1. γ′-Ni$_{3}$Al [#221]: DFT (r2SCAN) formation energy -0.42 eV/atom; vs experiment: formation enthalpy = -37.6 kcal/mol (Cu3Au type)
2. trigonal K$_{3}$Sc(PO$_{4}$)$_{2}$ [#164]: hybrid DFT (HSE06) calculated least direct gap 6.21 eV
3. zinc-blende ZnSe [F-43m]: hybrid DFT (HSE06) net magnetic moment 0.00 μB/atom
4. triclinic SrZn$_{7}$Si$_{8}$Sb$_{4}$As$_{12}$ [#1], spin-restricted: r2SCANh calculated band gap 1.34 eV
5. orthorhombic ZrCuSn(1 0 1) surface [#62]: DFT (r2SCAN) work function 4.39 eV
6. tetragonal K$_{2}$NpO$_{4}$ [#139]: DFT (r2SCAN) shear modulus 31 GPa, Young's modulus 80 GPa
7. orthorhombic BaErAuTe$_{3}$ [#63]: r2SCAN+rVV10 density 7.85 g/cm³, energy above competing phases -4 meV/atom
8. rhombohedral Ir$_{3}$Se$_{8}$(11-20) surface [#148]: r2SCAN+rVV10 work function 5.26 eV
9. tetragonal Hf$_{2}$Nb$_{2}$Rh [#139]: DFT (r2SCAN) volume 18.2 Å³/atom
10. GaGeTe [R-3m]: hybrid DFT (HSE06) calculated least direct gap 0.89 eV, calculated band gap with spin-orbit coupling 0.80 eV
11. orthorhombic Na$_{4}$Ba$_{3}$As$_{4}$ [#71]: r2SCAN+rVV10 bulk modulus 35 GPa
12. monoclinic BaAl$_{2}$O$_{4}$ [#14]: DFT (r2SCAN) formation energy -3.32 eV/atom; vs experiment: BaAl2O4 (P63): formation enthalpy = -2327.6 kJ/mol, or -3.4462 eV/atom (298 K)
13. orthorhombic ordered Mg$_{1.5}$Zn$_{0.5}$Au [#65]: DFT (r2SCAN) shear modulus 31 GPa, Young's modulus 83 GPa
14. Ba3Nb5O15 [P4/mbm]: DFT (r2SCAN) shear modulus 99 GPa, Young's modulus 249 GPa
15. tetragonal BaSr$_{3}$Zr$_{4}$O$_{12}$ [#107]: hybrid DFT (HSE06) calculated band gap 4.80 eV
16. L12 Cu$_{3}$Au(1 1 0) surface [#221]: RPBE surface energy 1.09 J/m2
17. monoclinic ordered Mg$_{0.8}$Zn$_{0.2}$O [#12]: DFT (r2SCAN) density-of-states mass of the electrons 0.35 mₑ, density-of-states mass of the holes 3.22 mₑ, electrons' least distance to the next band, among the states near their edge 4.15 eV, electron mass in the lightest direction 0.36 mₑ, electron mass in the heaviest direction 0.36 mₑ, distance from the electrons' edge to the other spin's 0.00 eV
18. Cs2CoO3 [Cmce]: DFT (r2SCAN) shear modulus 15 GPa, Young's modulus 38 GPa
19. V5GaC2 [Immm]: DFT (r2SCAN) formation energy -0.48 eV/atom
20. wolframite InTaO$_{4}$(0 0 1) surface: band alignment in G0W0 (on r2SCAN's bands) ionisation energy by G0W0 8.68 eV, electron affinity by G0W0 2.92 eV
21. rhombohedral NaSbTe$_{2}$ [#166]: RPA on RPBE's orbitals, for r2SCAN+rVV10's lowest face surface energy by the RPA 0.29 J/m²
22. orthorhombic perovskite BiInO$_{3}$ [#33]: DD-r2SCANH with spin-orbit coupling calculated band gap 4.29 eV
23. trigonal Bi$_{2}$Mg$_{4}$O$_{9}$ [#165]: an optimally tuned hybrid (PBE-based, with a spin-orbit correction) calculated excess of the least direct gap over the band gap, by the optimally tuned hybrid 0.00 eV
24. cubic Fe$_{31}$Ge [#225]: DFT (r2SCAN) net magnetic moment 2.52 μB/atom